Calculated properties

At the r2SCAN+U level, SnMnMg30O32 (space group P4/mmm) shows a distance to the next valence band of its spin of 0.17 eV.

At the r²SCAN level, CoSF (space group P2/m) shows a distance to the next valence band of its spin of 0.14 eV.

At the r2SCAN+U+rVV10 level, CsCoMnCl6 (space group C2) shows a distance to the next valence band of its spin of 0.27 eV.

At the r2SCAN+rVV10 level, monoclinic MnSb2S4 shows a distance to the next valence band of its spin of 0.09 eV.

At the r²SCAN level, Cu2S3O12 (space group R-3) shows a distance to the next valence band of its spin of 0.00 eV and a distance to the valence top of the other spin of 0.07 eV.

At the r2SCAN+U level, CrBaNa2O4 (space group I-42m) shows a distance to the next valence band of its spin of 0.00 eV.

At the r2SCAN+U level, FeMgGeO4 (space group Imma) shows a distance to the next valence band of its spin of 0.00 eV.

At the r2SCAN+U level, WVZn2O6 (space group P2_1/c) shows a distance to the next valence band of its spin of 0.07 eV.

At the r2SCAN+rVV10 level, UNd2Rb2S6 (space group C2/m) shows a distance to the next valence band of its spin of 0.05 eV.

According to r2SCAN+U, KMnCmWO6 (space group P2_1) has a distance to the next valence band of its spin of 0.00 eV.

At the r²SCAN level, Pu2AcRb3O9 (space group P-3m1) shows a distance to the next valence band of its spin of 0.81 eV.

According to r2SCAN+U+rVV10, CrGaTl2Cl6 (space group P-1) has a distance to the next valence band of its spin of 0.53 eV.

According to r²SCAN, PuNaRb2OF5 (space group I4mm) has a distance to the next valence band of its spin of 0.11 eV and a distance to the valence top of the other spin of 1.90 eV.

At the r2SCAN+rVV10 level, ReBrCl6 (space group C2/c) shows a distance to the next valence band of its spin of 0.01 eV.

At the r2SCAN+U+rVV10 level, Mn2CdTl3Cl9 (space group P-3m1) shows a distance to the next valence band of its spin of 0.00 eV.

According to r²SCAN, Zr4EuCa3O12 (space group Pm) has a distance to the next valence band of its spin of 0.00 eV.

According to r²SCAN, SrTiH5 (space group Pnma) has a distance to the next valence band of its spin of 0.00 eV.

At the r2SCAN+rVV10 level, C8H14CuO12 (space group P2_1) shows a distance to the next valence band of its spin of 0.00 eV and a distance to the valence top of the other spin of 0.30 eV.

According to r2SCAN+rVV10, C30H30CoF6N6O2 (space group P-1) has a distance to the next valence band of its spin of 0.11 eV and a distance to the valence top of the other spin of 0.33 eV.

At the r2SCAN+rVV10 level, ReNaKCl6 (space group P-31c) shows a distance to the next valence band of its spin of 0.00 eV.

According to r2SCAN+rVV10, UPb3Tl2S6 (space group C2/m) has a distance to the next valence band of its spin of 0.00 eV.

At the r2SCAN+U+rVV10 level, VAlKCl6 (space group P-31c) shows a distance to the next valence band of its spin of 0.00 eV.

According to r2SCAN+U, HfIn2MnO6 (space group R3) has a distance to the next valence band of its spin of 0.00 eV.

At the r2SCAN+U+rVV10 level, CrAgRb2Cl6 (space group Fm-3m) shows a distance to the next valence band of its spin of 0.00 eV.

At the r2SCAN+U level, AcMoO4 (space group I41/a) shows a distance to the next valence band of its spin of 0.06 eV.

According to r²SCAN, Rb2CrF8 (space group C2/m) has a distance to the next valence band of its spin of 0.02 eV.

At the r2SCAN+U level, NiSO4 (space group Cmcm) shows a distance to the next valence band of its spin of 0.23 eV.

According to r2SCAN+rVV10, CrBi3Se6 (space group P2_1/m) has a distance to the next valence band of its spin of 0.23 eV.

According to r2SCAN+rVV10, NpCe2Tl3Se6 (space group C2/m) has a distance to the next valence band of its spin of 0.00 eV and a distance to the valence top of the other spin of 0.74 eV.

At the r2SCAN+U level, Ti2MnZnO6 (space group R3) shows a distance to the next valence band of its spin of 0.04 eV.

According to r2SCAN+rVV10, Cm2GeBr2 (space group P-3m1) has a distance to the next valence band of its spin of 0.01 eV.

According to r²SCAN, KBeMnS3 (space group Cmcm) has a distance to the next valence band of its spin of 0.00 eV.